r²SCAN predicts that ordered InP0.25As0.25Sb0.5 in Pmm2 (ε_biax = +1% in the (001) plane, all other strains zero) (remark: without LO-TO splitting) has a highest Γ-point phonon frequency of 276 1/cm.

r²SCAN predicts that YLuNbAsO8 in I-4m2 has a ΔHf of -2.95 eV/atom.

OFR2 predicts that Pt3B in P6322 has a D(E) averaged from about 0.2 eV below to about 0.2 eV above EF of 0.361 states/eV per atom.

HSE06 gives RuPd3 in Pm-3m a bulk modulus B of 216 GPa.

r²SCAN+rVV10 gives Fe2As in P4/nmm a magnetic moment per atom of 1.83 Bohr magnetons per atom.

PET-OMat-S (machine-learned potential) predicts that CaSn2Se3 in I4/mmm has an average volume per atom of 27.6 Å^3/atom.

r²SCAN gives CuNiSb in P4/nmm a calculated density of 8.796 g/cm^3, a mean nearest-neighbour distance of 2.556 Å, an a-axis length of 3.951 Å, a c-axis lattice parameter of 5.903 Å and a ⟨dNN⟩ (Cu site, 13-fold coordination) of 2.993 Å.

HSE06 gives ordered Sn0.6Si0.4 in R-3m an average volume per atom of 28.6 Å^3/atom.